Calculated properties

| Crystal | Symmetry | Case | Method | Remark | Result |
|---|---|---|---|---|---|
| amorphous In-Zn-O with In:Zn = 1:1 | - | O atom (bonded to 2 In and 2 Zn; 3.86 Å from the defect) at interstitial H (charge +1; as a hydroxyl; nearest metals Zn at 2.3 Å, Zn at 2.3 Å, Zn at 2.6 Å, In at 2.6 Å and In at 2.8 Å) | r²SCAN | not checked against measurements; a learned potential made the glass; without the cell's charged background, about 0.2 eV higher per unit of positive charge; with the core hole its sign may differ | initial-state O 1s core-level binding energy shift relative to the O average in the defect-free film 0.25 eV; initial-state O 1s core-level binding energy shift relative to the same atom in the defect-free structure 0.13 eV |
| the gas-phase dissociation SbH2(NHtBu)⁻ → SbH2 + NHtBu⁻ | - | - | ωB97M-V//ωB97X-D3(BJ) | not checked against measurements; the ion is at best metastable | dissociation energy at 0 K 1.27 eV |
| MoF6 adsorbed on GaN(0001) with NH2 on 3/4 of the top Ga atoms and NH3 on the remaining 1/4 | - | coverage 0.95 per nm², intact | rev-vdW-DF2//r2SCAN+rVV10 | not checked against measurements; the gap nearly closes, so it's sensitive to the cell and method; the slab has an unscreened polarization field | electronic adsorption energy ΔE_ads, exothermic negative -0.42 eV |
| TiI4* → TiI3* + I* on the Si-terminated C54 TiSi2(111) surface with 5.9 I/nm² preadsorbed | - | 1.36 nm² cell | optB88-vdW//rev-vdW-DF2 | the same calculation in rev-vdW-DF2 missed its lab check on clean surfaces' barriers; the layer has a lower arrangement that the search missed; the surface itself rearranges; only an estimate, as no saddle converged | Ea from the adsorbed reactant 2.89 eV; saddle-point energy with respect to the gaseous reactant 2.09 eV |
| amorphous InGaZnO_x (In/Ga/Zn molar ratio 2/1/2) | - | O atom (bonded to 2 In and 1 Zn; 1.98 Å from the defect) at interstitial H (charge +1; as a hydroxyl; nearest metals Zn at 2.4 Å, Zn at 2.5 Å, Zn at 2.5 Å, In at 2.6 Å and In at 3.0 Å) | LAK on r2SCAN geometries | such values missed their lab check; a learned potential made the glass; includes a lasting rearrangement of the glass | NQCC C_Q for ¹⁷O 4.62 MHz |
| CH3CH(CH3)NH2* → CH3CH(CH3)NH* + H*, Al/Cu-terminated θ-CuAl2(101) | - | - | optB88-vdW//rev-vdW-DF2 | the same calculation in rev-vdW-DF2 missed its lab check | Ea from the adsorbed reactant 1.01 eV; saddle-point energy with respect to the gaseous reactant -0.19 eV |
| wurtzite AlN | P63mc | O on N's site next to Ti on Al's site, in its lowest form at each charge | DD-r2SCAN | not checked against measurements | lowest principal elastic dipole moment at charge +1 and EF = Ev (positive sign: defect expands the lattice) 3.3 eV; elastic dipole tensor, middle principal component, q = +1, EF at VBM, positive if the defect expands the lattice 4.3 eV; highest elastic dipole principal value for the defect with charge +1, Fermi level at the top of the valence band (expansion positive) 6.4 eV |
| fourth transition state in the aqueous cleavage of the Si-O bond of SiF3-OTi(OH)3 (a cluster model of a silicate of Ti) by F⁻ | - | 3 further explicit waters, etchant at 1 mol/L, associative path; at this point: Si-O breaks | B3LYP-D4/C-PCM | - | d(Si–O) for the bond to the leaving group 2.747 Å; modulus of the imaginary frequency ωi 70 1/cm |
| isomerization of adsorbed cyclo[CH(CH3)CH2N(CH3)2SiHO] to adsorbed SiHOCH(CH2N(CH3)2)(CH3) on the (111) facet of Ni | - | - | rev-vdW-DF2 | this method missed its lab check; only an estimate, as no saddle converged | Ea from the adsorbed reactant 0.41 eV |
| slab of Si(110) whose top-layer atoms are each capped with one H | - | etch step (*Si)(*SiH)2SiH + Br(g) → (*Si)(*SiH)2Si• + HBr(g) (Br• taking H), 1.25 nm² cell | rev-vdW-DF2//r2SCAN+rVV10 | not checked against measurements | desorption energy of the gas-phase product 0.36 eV |
| amorphous InGaZnO_x (In/Ga/Zn molar ratio 10/1/1) | - | In atom (with a share of the trapped electrons; neighbours O at 2.15, 2.17 and 2.22 Å; nearest metal In at 2.98 Å; 1.74 Å from the defect) at an O vacancy holding one H (charge -1; as H on metal; the missing O was bonded to 4 In; nearest metals In at 1.7 Å, In at 1.9 Å, In at 2.6 Å, In at 2.6 Å and In at 4.0 Å) | r²SCAN | a learned potential made the glass; it may ionize in a larger cell; metals trap two of the electrons, and in HSE06 such forms are almost never as stable as charge +1 | additional s electron count in the atom's sphere compared with its defect-free value 0.13 |
| amorphous In-Ga-Zn oxide (In:Ga:Zn = 1:2:1) | - | O vacancy with one H 3.8 Å away (charge 0; as H on metal; the missing O was bonded to 1 In and 2 Ga; the metals nearest to the vacant site are In at 1.5 Å, Ga at 1.8 Å, Zn at 2.3 Å, Ga at 2.8 Å and Zn at 3.7 Å) | r²SCAN | not checked against measurements; a learned potential made the glass; this form is never the stable one in HSE06 | rms width of the whole ESR spectrum from In, Ga and H hyperfine coupling 309.3 mT; RMS field spread σB of the whole In, Ga and H EPR hyperfine pattern about its center of gravity (largest single-nucleus contribution excluded) 18.8 mT; fractional spin participation ratio in a supercell of approximately 170 atoms 0.051 |
| amorphous Ga-Zn oxide (Ga:Zn = 1:2) | - | O atom (bonded to 3 Ga; 3.54 Å from the defect) at interstitial H (charge +1; as a hydroxyl; nearest metals Zn at 2.5 Å, Ga at 2.5 Å, Zn at 2.6 Å, Zn at 2.9 Å and Zn at 3.1 Å) | HSE06 on r2SCAN geometries | such values missed their lab check; a learned potential made the glass | NQCC C_Q for ¹⁷O 5.94 MHz |
| polar orthorhombic (Pca21) Hf0.5Zr0.5O2 with Al on 6.25% of the cation sites and Ta on 6.25% of the cation sites | - | (001) film at 0% biaxial strain, one quasi-random Hf14Zr14Al2Ta2O64 cell, uniform polarization reversal with the polar and spacer layers swapping roles | r2SCAN+rVV10 | not checked against measurements | ferroelectric switching barrier 47.7 meV per formula unit; ΔE between final and initial polarization states, E_final − E_initial, with dopants kept on their original sites 10.2 meV per formula unit; half the switched polarization along c 48.0 μC cm⁻² |
| Ru | P63/mmc | randomly placed Ta atoms on Ru sites, 12.0 per 100 lattice sites | PBEsol | - | volumetric mass density 13.4 g/cc; volume change relative to the perfect crystal with the same number of lattice sites (uncertainty at least 0.5 percentage points) 3.7 % |
| CoCp2 adsorbed on Ge(100)-(2×1), with one OH and one H on each dimer, and every OH on the same side of the row | - | coverage 0.78 per nm², intact | r2SCAN+rVV10 | not checked against measurements; the gap nearly closes, so it's sensitive to the cell and method | electronic adsorption energy ΔE_ads, exothermic negative -0.67 eV |
| Zn2SnO4 (P4122) with 12.5% of the Zn sites occupied by Al (3.1×10²¹ cm⁻³) | - | periodic array of neutral dopants, site beside 6 O, at the undoped r2SCAN lattice, no spin-orbit coupling | HSE06 on r2SCAN geometries | not checked against measurements | Fermi-surface band velocity as a fraction of the undoped band's, corrected for folding by the dopant superlattice 0.99; spectral weight of the unfolded band at the Fermi surface 96 %; aluminum admixture in the band at the Fermi energy 0.9 %; contribution of the replaced host atom to the band at the Fermi surface before doping 1.8 % |
| the gas-phase oxidative addition IrH(CO)3 + CH3OH → IrH2(CH3O)(CO)3 | - | - | PW6B95-D3(BJ)//ωB97X-D3(BJ) | the same calculation in ωB97M-V missed its lab check on transition metals' reaction enthalpies | ΔH_rxn at 298 K 17.5 kJ/mol |
| dissociation of adsorbed CH3CH2OH into CH3CH2O* and H* on Rh(111) bearing 1.3 hexafluoroacetylacetonate per nm² | - | 1.57 nm² cell, hfac: hexafluoroacetylacetonate | harmonic transition-state theory on optB88-vdW//rev-vdW-DF2 | the same calculation in rev-vdW-DF2 missed its lab check on clean surfaces' barriers; any barrier to entering the layer is left out | log10 of the reactive uptake coefficient at 300 °C, excluding site blocking by the layer -1.4 |
| initially bare 4H-SiC(11-20), after adsorbing 14.9 H per nm² | - | removal of one surface atom as SiH(g), 1.07 nm² cell | RPBE//r2SCAN+rVV10 | not checked against measurements; an upper bound | removal energy of the most easily removed site found, with surface species providing any ligands 8.16 eV |
| ligand substitution [Zr(OH)2(H2O)6]²⁺ + C4H6O5 ⇄ [Zr(C4H4O5)(H2O)5]²⁺ + 3 H2O in aqueous medium | - | ligand, in any protonation state: L-malate | LC-ωPBE-D3(BJ)/SMD//B3LYP-D4 with no outer waters | not checked against measurements, and ωB97M-V/SMD's mean absolute error on binding constants is 9.3 log units | base-10 logarithm of the equilibrium constant at 25 °C 9.7 |
| baddeleyite-type HfO2 | - | Rh interstitial (Rh(i)), charge +2, spin 1/2, about Ci symmetry, nucleus: Hf with 7 O at 2.04 to 2.25 Å and 1 Rh at 2.57 Å, 2.57 Å from the atom with the most spin, mean of 2 alike | PBEsol on HSE06 geometries | - | N↑ − N↓ in the atom's Voronoi cell -0.002 electrons |
| alpha-quartz SiO2 | P3221 | Zr on Si's site next to interstitial H, in its lowest form at each charge | r²SCAN | not checked against measurements | lowest principal elastic dipole moment at charge +1 and EF = Ev (positive sign: defect expands the lattice) -1.5 eV; elastic dipole tensor, middle principal component, q = +1, EF at VBM, positive if the defect expands the lattice 4.8 eV; highest elastic dipole principal value for the defect with charge +1, Fermi level at the top of the valence band (expansion positive) 9.5 eV |
| amorphous InGaZnO4 (a-InGaZnO4) | - | In atom (neighbours O at 2.05, 2.12, 2.23 and 2.29 Å; nearest metal Zn at 3.17 Å; 3.93 Å from the defect) at an O vacancy holding one H (charge 0; as H on metal; the missing O was bonded to 3 In; nearest metals In at 2.0 Å, In at 2.2 Å, In at 2.3 Å, Zn at 3.1 Å and In at 3.1 Å) | r²SCAN | a learned potential made the glass; the structure isn't a minimum in HSE06; it may ionize in a larger cell; this form is never the stable one in HSE06 | Ns↑ − Ns↓ in the atom's PAW sphere 0.027 electrons; p-orbital spin population in the atom's PAW sphere 0.020 electrons; d-projected spin population within the atomic PAW sphere 0.007 electrons |
| zinc-blende GaAs | - | Be–vacancy defect pair (BeGa–VGa), net spin 0 μB at charge 0 and 1 μB at charge -1, in a metastable form at charge -1 | DD-r2SCAN | the same atoms are lower as another defect; the spin is unsure; may be a broken-symmetry spin state | generalised configuration coordinate offset ΔQ between the 0 and -1 charge states 3.92 amu^½ Å; largest single-atom relaxation between charge states 0 and -1 0.25 Å |
| amorphous In-Ga-Zn oxide (In:Ga:Zn = 1:3:6) | - | Ga atom (bonded to 4 O; 3.42 Å from the defect) at an O vacancy holding one H (charge -1; as H on metal; the missing O was bonded to 2 Ga and 2 Zn; nearest metals Zn at 1.8 Å, Zn at 2.2 Å, Ga at 2.7 Å, Ga at 3.1 Å and Ga at 3.4 Å) | HSE06 on r2SCAN geometries | such values missed their lab check; a learned potential made the glass; it may ionize in a larger cell; metals trap two of the electrons, and in HSE06 such forms are almost never as stable as charge +1 | C_Q (e²qQ/h) of ⁷¹Ga -14.8 MHz |
| the reaction CHCCH* → CHC* + CH* on Ni/Si-terminated NiSi(111) precovered with 13.0 O per nm² | - | 1.16 nm² cell | harmonic transition-state theory on optB88-vdW//rev-vdW-DF2 | the same calculation in rev-vdW-DF2 missed its lab check on clean surfaces' barriers; the surface itself rearranges; the layer rearranges into a lower form than its reference; the layer has a lower arrangement that the search missed; the barrier may be too high, as the path starts above the reactants' lowest state; counts from the reactant's rearranged layer; the top may be too high, as its layer is in a higher form than the reactant's; may include a further rebuilding of the surface | 200 °C forward rate constant, log10(k/s⁻¹) -12.1; 300 °C forward rate constant, log10(k/s⁻¹) -7.7; 400 °C forward rate constant, log10(k/s⁻¹) -4.5 |
| surface reaction Al(iPr-amd)(C2H5)(a) → Al(C2H5)(a) + iPr-amd(a) on a slab of Al-terminated Ni2Al3(10-11) | - | iPr-amd: N,N'-diisopropylacetamidinate | RPBE//rev-vdW-DF2 | this method puts whole depositions too far uphill | ΔE_rxn (species adsorbed separately) -0.80 eV |
| β-ZrF4(-111) | - | ligand transfer F* + SiCl2(CH3)2 → Cl* + SiFCl(CH3)2, which hands Cl to a top Zr atom (originally bonded to 6 F), 1.80 nm² cell | HSE06-D3(BJ)//r2SCAN+rVV10 | r2SCAN+rVV10 missed its lab check on barriers; the barrier may be largely the molecule's release from another site | activation energy from the adsorbed state 1.06 eV; saddle-point energy relative to the separated reactants 0.36 eV; ETS − E_products(ads) 1.06 eV; overall barrier height with desorption, max(Ej − Ei) for state j after state i 1.06 eV |
| gas-phase dissociative electron attachment e⁻ + In(SiMe3)Cl2 → InCl2⁻ + SiMe3 | - | - | CCSD(T)//ωB97X-D3(BJ) | not checked against measurements | reaction threshold energy from thermochemistry at 0 K -0.48 eV |
| prereaction complex for the ligand exchange TaH(CH3O)4(g) + BH3(g) → TaH2(CH3O)3(g) + BH2OCH3(g) | - | singlet | ωB97X-D3(BJ) | - | distance between the Ta and O atoms whose bond is broken in the reaction 1.89 Å; Ta–O Mayer BO (bond cleaved in the reaction) 1.15; distance between the B and H atoms whose bond is broken in the reaction 1.27 Å; B–H Mayer BO (bond cleaved in the reaction) 0.64; Ta–H distance (bond formed in the reaction) 2.04 Å; Mayer bond order of the Ta–H bond formed in the reaction 0.29 |
| cubic Y2O3 | Ia-3 | Hf–Zr defect pair (HfY–ZrY), charge +1, spin 1/2, on the Y site with 6 O at a mean 2.28 Å and the Y site with 6 O at a mean 2.28 Å, about C1 symmetry | DD-PBE0 on HSE06 geometries | - | integrated spin density summed over all Hf sites 0.01 electrons; integrated spin density summed over all O sites 0.39 electrons; integrated spin density summed over all Y sites 0.30 electrons; integrated spin density summed over all Zr sites 0.30 electrons |